Calculated properties

compound; space group; case; method; remark; result; observed
Zn2Ta2O7; Fd-3m; -; PBEsol; -; "harmonic mean of the directional hole effective masses 1.216 m_e; G_VRH 74.26 GPa; aggregate Young's modulus Y (VRH) 191.1 GPa; C11 271.7 GPa; C12 88.27 GPa"; -
ordered WS₁.₇₅Se₀.₂₅; P3m1, trigonal; under uniaxial strain of -2% in the [112̄0] direction; GFN1-xTB (tight binding); doubtful: it relaxed to a cell whose proportions differ from the given one's by over 8%; "harmonic mean of the directional hole effective masses 0.801 m_e; strain energy Es 4.463 meV per atom; applied uniaxial stress (σ > 0 for tension) -4.260 GPa"; -
ordered InGa₀.₅Al₀.₅S₃; Cm, monoclinic; -; PBEsol; -; harmonic mean of the directional hole effective masses 1.027 m_e; -
Pb₂BiTaO₆; Pmm2, orthorhombic; -; PBE; -; harmonic mean of the directional hole effective masses 1.333 m_e; -
Ba₃Mn₂O₈; R3̄m, rhombohedral; +1.5% [0001] uniaxial strain, lateral dimensions fixed; PBEsol; doubtful; harmonic mean of the directional hole effective masses 4.724 m_e; -
SrGa₂HfO₆; Imm2, orthorhombic; -; PBEsol; doubtful; harmonic mean of the directional hole effective masses 1.458 m_e; -
Cd5Se2Te3; I-4m2; at 1 GPa; PBEsol; -; harmonic mean of the directional hole effective masses 0.149 m_e; -
ordered Si₀.₂₅Ge₀.₇₅O₂; Immm, orthorhombic; (001) plane strained biaxially by -2%; GLLB-SC; -; harmonic mean of the directional hole effective masses 1.641 m_e; -
ordered PbS₀.₅Se₀.₅; P3m1, trigonal; -; PBE; -; harmonic mean of the directional hole effective masses 0.262 m_e; -
Ba₄InNbO₈; C2/m, monoclinic; at a pressure of 3 GPa; r2SCAN; doubtful; harmonic mean of the directional hole effective masses 1.701 m_e; -
trigonal Se; -; -; r²SCAN+rVV10; -; harmonic mean of the directional hole effective masses 0.376 m_e; hole mass 1.4 m_e (trigonal, density-of-states)
Ga₃TeSeS; -; atomically thin sheet, in-plane εxx = εyy = +0.75%; GLLB-SC; -; harmonic mean of the directional hole effective masses 2.676 m_e; -
Ga5AlN6; R3; +1% uniaxial strain along [0001]; LDA; -; harmonic mean of the directional hole effective masses 0.519 m_e; -
GeBi₂Sb₂S₇; P3m1, trigonal; -; LDA; -; harmonic mean of the directional hole effective masses 0.401 m_e; -
ScNbO₄; Cmmm, orthorhombic; -; SCAN; -; harmonic mean of the directional hole effective masses 2.023 m_e; -
ScGa4Al3N8; Pm; -1% uniaxial strain along [100]; r2SCAN; -; "harmonic mean of the directional hole effective masses 0.779 m_e; strain energy Es 1.020 meV per atom; applied uniaxial stress (σ > 0 for tension) -2.723 GPa"; -
CdIn₂Se₄; I4̄, tetragonal; with the lattice vectors of ZnIn₂Se₄; PBEsol; -; harmonic mean of the directional hole effective masses 0.176 m_e; -
Tl₃I₂Br; P6̄m2, hexagonal; -; PBE; -; "harmonic mean of the directional hole effective masses 0.387 m_e; G_VRH 5.17 GPa; aggregate Young's modulus Y (VRH) 13.83 GPa; C11 17.45 GPa; C12 11.24 GPa"; -
NaSbO₃; P4/mbm, tetragonal; -; r2SCAN; doubtful; harmonic mean of the directional hole effective masses 1.257 m_e; -
Cd₇Se₂Te₅; R3m, rhombohedral; -; r2SCAN; -; harmonic mean of the directional hole effective masses 0.244 m_e; -
ordered BeZnS₁.₅Se₀.₅; P3m1, trigonal; -; SCAN; -; harmonic mean of the directional hole effective masses 0.435 m_e; -
MgCdZn2O4; R3m; -0.75% biaxial strain in the (0001) plane; PBE; -; "harmonic mean of the directional hole effective masses 0.582 m_e; strain energy Es 0.873 meV per atom; mean in-plane stress σ∥ (positive = tensile) -1.474 GPa"; -
MgIn₂S₂Se₂; C2, monoclinic; -; PBEsol; -; harmonic mean of the directional hole effective masses 0.379 m_e; -
Ba₂ZrSnO₆; Fm3̄m, cubic; +1.5% [111] uniaxial strain, lateral dimensions fixed; RPBE; doubtful; harmonic mean of the directional hole effective masses 1.214 m_e; -
Ta₂O₅; Pbam, orthorhombic; shear strain of +2.25% between the [010] and [100] directions; PBE; doubtful; harmonic mean of the directional hole effective masses 5.430 m_e; -
hexagonal WO3; P6/mmm; +2% uniaxial strain along [1-100]; RPBE; doubtful; harmonic mean of the directional hole effective masses 1.860 m_e; -
ordered SrHf₀.₅Zr₀.₅O₃; I4/m, tetragonal; -; PBEsol; doubtful; harmonic mean of the directional hole effective masses 2.518 m_e; -
Ba₃Al₂HfO₈; Cm, monoclinic; -; rSCAN; -; harmonic mean of the directional hole effective masses 1.875 m_e; -
ordered Zr₀.₅Ti₀.₅O₂; C2/m, monoclinic; under uniaxial strain of +2.4% in the [010] direction; PBE; doubtful; harmonic mean of the directional hole effective masses 2.768 m_e; -
ordered Sn₀.₂Si₀.₈C; P3m1, trigonal; -; r2SCAN; -; harmonic mean of the directional hole effective masses 0.585 m_e; -
YSc₂N₃; Cmcm, orthorhombic; -; PBE; -; "harmonic mean of the directional hole effective masses 0.351 m_e; G_VRH 61.10 GPa; aggregate Young's modulus Y (VRH) 161.1 GPa"; -
In₃Al₄P₃As₄; R3m, rhombohedral; at a pressure of 3 GPa; PBEsol; -; harmonic mean of the directional hole effective masses 0.257 m_e; -